DFT results

formula; case; theory; remark; binding energy (positive if bound) relative to 2 separate atoms of interstitial H 4.0 Å into the amorphous SiO2 (Fermi level at mid-gap of amorphous HfO2) [eV]
O-deficient site (V_O) with 2 H added, close to the a-HfO2/a-SiO2 interface; in the amorphous SiO2, 1.5 Å away from interface 1; HSE06; "one site in one model; not checked against measurements"; 1.73